According to DFT (PBE), MoPt (space group Pmma) has a heat of formation of -0.32 eV atom⁻¹.
At the DFT (PBEsol) level, PbSiGe2 (space group P-4m2) shows a heat of formation of 0.22 eV atom⁻¹.
At the r2SCAN meta-GGA level, YScInN3 (space group I4mm) (remark: doubtful: it includes the strain energy of another functional's geometry) shows a heat of formation of -1.34 eV atom⁻¹.
According to DFT-LDA, Hf3ZrC4 (space group Pm-3m) (remark: doubtful: it includes the strain energy of another functional's geometry) has a heat of formation of -1.04 eV atom⁻¹.
According to DFT (PBEsol), Ti2HfC3 (space group I4/mmm) has a heat of formation of -0.90 eV atom⁻¹.
According to DFT (PBEsol), ScInN2 (space group P4/nmm) has a heat of formation of -0.95 eV atom⁻¹.
At the DFT (PBE) level, YAlN2 (space group P3m1) (remark: doubtful: it includes the strain energy of another functional's geometry) shows a heat of formation of -1.22 eV atom⁻¹.
At the PET-OMAD-S (machine-learned potential) level, CsRb3H4 (space group Pm-3m) shows a heat of formation of -0.18 eV atom⁻¹.
According to PET-OMAD-S (machine-learned potential), BAlSb2 (space group R3m) has a heat of formation of 0.31 eV atom⁻¹.
At the DFT (PBEsol) level, Li3Zn2 (space group R-3m) shows a heat of formation of -0.16 eV atom⁻¹.
According to PW91, WGeSi (space group Fdd2) (remark: doubtful: it includes the strain energy of another functional's geometry) has a heat of formation of 0.11 eV atom⁻¹.
According to PW91, InGaSb2N4 (space group I-4) (remark: doubtful: it includes the strain energy of another functional's geometry) has a heat of formation of 0.38 eV atom⁻¹.